DFT results

compound  symmetry  case  method  work function [eV]  experiment
Fe3O4  Imma  (011) surface, ending in Fe over 4 O  r²SCAN  5.01  Fe3O4 (magnetite, Fd-3m): work function 5.2 eV (approximate value)
orthorhombic La4AlSi3(010)  Pmm2, orthorhombic  outermost layer La2AlSi, subsurface La2Si2  r²SCAN  3.10  -
YHf2N3  P-3m1  (10-11) surface, ending in N over Hf, N and Hf  r²SCAN  3.26  -
WBe12  I4/mmm  (100) surface, ending in Be over Be and 4 Be  r²SCAN  4.97  -